BiCl3 in Pnma
functional: r²SCAN+D4
frequency of the lowest-lying optic mode at the zone centre: 23 cm^-1
ω_max(Γ) with LO–TO splitting: 317 cm^-1

(C12H8Cl)Cl in P21
functional: r²SCAN+D4
formation energy from the elements: 0.05 eV/atom